TaTi3C2N2 (P4/mmm) / GFN1-xTB (tight binding) / shear modulus (VRH average) 160.2 GPa / E_Hill 401.2 GPa / stiffness matrix element C11 566.0 GPa / stiffness matrix element C12 119.2 GPa / stiffness matrix element C13 132.7 GPa / stiffness matrix element C33 525.1 GPa
Lu2O2Te (P-3m1) / GGA-PBEsol / shear modulus (VRH average) 66.19 GPa / E_Hill 166.1 GPa / stiffness matrix element C11 188.1 GPa / stiffness matrix element C12 75.03 GPa / stiffness matrix element C13 69.74 GPa
Zn3CdGa2P2N8 (P1) / PET-MAD-S 1.6 (machine-learned potential) / shear modulus (VRH average) 93.57 GPa / E_Hill 239.5 GPa / Poisson's ratio ν_H in the Hill approximation 0.280 / longitudinal acoustic velocity (polycrystalline average) 7.236 km/s / transverse elastic wave velocity in the polycrystal 4.002 km/s / Debye temperature from elastic constants 596.0 K
orthorhombic YInO3 / SevenNet-0 (machine-learned potential) / shear modulus (VRH average) 52.29 GPa / E_Hill 139.4 GPa / maximum zone-centre phonon frequency ω_max of the modelled cell 593.2 cm-1 / Poisson's ratio ν_H in the Hill approximation 0.333 / longitudinal acoustic velocity (polycrystalline average) 5.786 km/s / transverse elastic wave velocity in the polycrystal 2.898 km/s
ordered Sn0.4Si0.1Ge0.5 (Cm) / SevenNet-0 (machine-learned potential) / shear modulus (VRH average) 13.74 GPa / E_Hill 37.49 GPa / maximum zone-centre phonon frequency ω_max of the modelled cell 322.3 cm-1 / ΔH_mix relative to Sn2Si3 (C2/m) and Sn2Ge3 (C2/m) -2.181 meV/atom / Poisson's ratio ν_H in the Hill approximation 0.364 / Vickers hardness predicted by an empirical model 2.075 GPa
Y3PtAl3Si2 (P-62m) / SevenNet-0 (machine-learned potential) / shear modulus (VRH average) 24.02 GPa / E_Hill 65.88 GPa / stiffness matrix element C11 102.2 GPa / stiffness matrix element C12 70.38 GPa / stiffness matrix element C13 71.53 GPa / stiffness matrix element C33 151.0 GPa
Ta6Cr2MoCo3 (Immm) / SevenNet-l3i5 (machine-learned potential) / shear modulus (VRH average) 43.87 GPa / E_Hill 123.0 GPa / Poisson's ratio ν_H in the Hill approximation 0.403 / longitudinal acoustic velocity (polycrystalline average) 4.451 km/s / transverse elastic wave velocity in the polycrystal 1.798 km/s / Debye temperature from elastic constants 246.3 K
ZnIn2ZrN4 (I-4) / SevenNet-0+D3(BJ) (machine-learned potential) / shear modulus (VRH average) 47.78 GPa / E_Hill 127.7 GPa / stiffness matrix element C11 168.6 GPa / stiffness matrix element C12 112.2 GPa / stiffness matrix element C13 110.9 GPa / stiffness matrix element C33 167.4 GPa
ordered Hf0.75Ti0.25S2 (C2/m) / PET-OMAD-S (machine-learned potential) / shear modulus (VRH average) 46.96 GPa / E_Hill 114.8 GPa / Poisson's ratio ν_H in the Hill approximation 0.222 / longitudinal acoustic velocity (polycrystalline average) 4.830 km/s / transverse elastic wave velocity in the polycrystal 2.887 km/s / Debye temperature from elastic constants 346.8 K
PbSi9 (Imm2) / PET-OMAD-S (machine-learned potential) / shear modulus (VRH average) 40.91 GPa / E_Hill 104.5 GPa / Poisson's ratio ν_H in the Hill approximation 0.277 / longitudinal acoustic velocity (polycrystalline average) 6.110 km/s / transverse elastic wave velocity in the polycrystal 3.395 km/s / Debye temperature from elastic constants 404.7 K
VRh (Pm-3m) / HSE06 (remark: doubtful: the cell is unstable against strain in DFT) / shear modulus (VRH average) 85.81 GPa / E_Hill 222.9 GPa / stiffness matrix element C11 296.9 GPa / stiffness matrix element C12 128.1 GPa / stiffness matrix element C44 86.79 GPa / Poisson's ratio ν_H in the Hill approximation 0.298
In3Ga3AlAs7 (R3m) / GGA-PBEsol / shear modulus (VRH average) 33.04 GPa / E_Hill 84.15 GPa / stiffness matrix element C11 110.3 GPa / stiffness matrix element C12 39.70 GPa / stiffness matrix element C13 33.66 GPa / stiffness matrix element C33 123.2 GPa
Mg3CuGa3Ge2 (P-62m) / MACE-MPA-0 (machine-learned potential) / shear modulus (VRH average) 18.87 GPa / E_Hill 51.10 GPa / stiffness matrix element C11 79.37 GPa / stiffness matrix element C12 49.74 GPa / stiffness matrix element C13 44.46 GPa / stiffness matrix element C33 88.13 GPa
CsK2InCl6 (R-3) / GGA-PBEsol / shear modulus (VRH average) 5.95 GPa / E_Hill 15.86 GPa / stiffness matrix element C11 27.52 GPa / stiffness matrix element C12 14.44 GPa / stiffness matrix element C13 10.37 GPa / stiffness matrix element C33 20.51 GPa
HfGaSe (P4/nmm) / MACE-MPA-0 (machine-learned potential) / shear modulus (VRH average) 54.53 GPa / E_Hill 138.2 GPa / stiffness matrix element C11 148.6 GPa / stiffness matrix element C12 96.04 GPa / stiffness matrix element C13 61.60 GPa / stiffness matrix element C33 157.4 GPa
Cs2LaBiTe4 (P2/m) / PET-OMat-S (machine-learned potential) / shear modulus (VRH average) 12.72 GPa / E_Hill 32.38 GPa / Poisson's ratio ν_H in the Hill approximation 0.273 / longitudinal acoustic velocity (polycrystalline average) 2.749 km/s / transverse elastic wave velocity in the polycrystal 1.536 km/s / Debye temperature from elastic constants 145.0 K
ZnCd2STe2 (I-4m2) / GGA-PBEsol / shear modulus (VRH average) 17.91 GPa / E_Hill 48.00 GPa / stiffness matrix element C11 79.99 GPa / stiffness matrix element C12 27.98 GPa / stiffness matrix element C13 42.72 GPa
Sc4AsTe3 (Cmmm) / PET-OMAD-S (machine-learned potential) / shear modulus (VRH average) 41.48 GPa / E_Hill 104.5 GPa / Poisson's ratio ν_H in the Hill approximation 0.259 / longitudinal acoustic velocity (polycrystalline average) 4.732 km/s / transverse elastic wave velocity in the polycrystal 2.699 km/s / Debye temperature from elastic constants 312.9 K
half-Heusler LiAlGe / LDA / shear modulus (VRH average) 53.92 GPa / E_Hill 126.6 GPa / stiffness matrix element C11 126.3 GPa / stiffness matrix element C12 33.79 GPa / stiffness matrix element C44 59.75 GPa / Poisson's ratio ν_H in the Hill approximation 0.174
CoNi3Cu2Sn2 (Fmmm) / MACE-MPA-0 (machine-learned potential) / shear modulus (VRH average) 62.46 GPa / E_Hill 163.5 GPa / maximum zone-centre phonon frequency ω_max of the modelled cell 240.5 cm-1 / ΔH_mix relative to Ni2CuSn (P4/mmm) and Co2CuSn (P4/mmm) 1.003 meV/atom / Poisson's ratio ν_H in the Hill approximation 0.309 / longitudinal acoustic velocity (polycrystalline average) 4.914 km/s
MgCd2Zn3S6 (Pmm2) / PET-OMAD-S+D3(BJ) (machine-learned potential) / shear modulus (VRH average) 22.44 GPa / E_Hill 60.95 GPa / Poisson's ratio ν_H in the Hill approximation 0.358 / longitudinal acoustic velocity (polycrystalline average) 4.900 km/s / transverse elastic wave velocity in the polycrystal 2.304 km/s / Debye temperature from elastic constants 280.4 K
SrMgS2O8 (P-3m1) / GGA-PBEsol / shear modulus (VRH average) 36.73 GPa / E_Hill 94.00 GPa / stiffness matrix element C11 147.3 GPa / stiffness matrix element C12 67.04 GPa / stiffness matrix element C13 36.89 GPa
ordered Mg0.4Cd0.4Zn0.2S (I-4m2) / PET-MAD-S 1.6 (machine-learned potential) / shear modulus (VRH average) 20.37 GPa / E_Hill 55.08 GPa / stiffness matrix element C11 95.71 GPa / stiffness matrix element C12 34.00 GPa / stiffness matrix element C13 54.53 GPa / stiffness matrix element C33 79.99 GPa
CsInS2 (I-4m2) / MACE-MPA-0 (machine-learned potential) / shear modulus (VRH average) 14.66 GPa / E_Hill 37.17 GPa / stiffness matrix element C11 63.56 GPa / stiffness matrix element C12 3.69 GPa / stiffness matrix element C13 14.51 GPa / stiffness matrix element C33 47.57 GPa